Computed values

According to GGA-PBEsol, Ag4TiTeS3 (Cm) has a hole mass (harmonic mean over directions) of 1.000 m_e, a shear modulus (Hill average) of 16.35 GPa, a Young's modulus (Hill average) of 44.46 GPa, a highest zone-centre vibration of the computed cell of 406.2 cm⁻¹, an energy of mixing from Ag4TiTe4 and Ag4TiS4 in the I-42m structure of 5.385 meV/atom and a Poisson's ratio (Hill average) of 0.359.
According to HLE17, ZnInAlTe4 (I-4) has a hole mass (harmonic mean over directions) of 0.398 m_e.
At the GGA-PBEsol level, Al5As4Sb (Imm2) shows a hole mass (harmonic mean over directions) of 0.336 m_e, a shear modulus (Hill average) of 36.97 GPa, a Young's modulus (Hill average) of 93.80 GPa, a Poisson's ratio (Hill average) of 0.269 and a Vickers hardness (empirical estimate) of 5.582 GPa.
According to GLLB-SC, Ba3S2Se (P-3m1) has a hole mass (harmonic mean over directions) of 0.683 m_e.
At the rVV10 level, AlSiS3 (C2/m) shows a hole mass (harmonic mean over directions) of 0.866 m_e, a shear modulus (Hill average) of 17.41 GPa, a Young's modulus (Hill average) of 43.29 GPa, a highest zone-centre vibration of the computed cell of 546.7 cm⁻¹ and a Poisson's ratio (Hill average) of 0.243.
According to GGA-PBEsol, Ba4Sn3GeO12 (P1) has a hole mass (harmonic mean over directions) of 4.259 m_e, a shear modulus (Hill average) of 27.42 GPa, a Young's modulus (Hill average) of 69.02 GPa, a highest zone-centre vibration of the computed cell of 761.4 cm⁻¹, a Poisson's ratio (Hill average) of 0.258 and a longitudinal speed of sound in a polycrystal of 3.945 km/s.
At the r²SCAN+D3(BJ)-ATM level, Sr2AuBiO6 (C2/m) shows a hole mass (harmonic mean over directions) of 2.899 m_e.
According to HSE, InGa3As2Sb2 (Amm2) (remark: doubtful: the gap is so narrow that the bands may be inverted) has a hole mass (harmonic mean over directions) of 0.074 m_e.
According to EV93, Ga2Al3As4Sb (R3m) has a hole mass (harmonic mean over directions) of 0.271 m_e.
At the AM05 level, MgGa2O4 (Cmcm) (remark: doubtful) shows a hole mass (harmonic mean over directions) of 1.623 m_e.
At the rev-vdW-DF2 level, H6S2IBr (R3m) (remark: doubtful) shows a hole mass (harmonic mean over directions) of 0.902 m_e.
According to rev-vdW-DF2, LaHTeS (Pm) has a hole mass (harmonic mean over directions) of 0.631 m_e.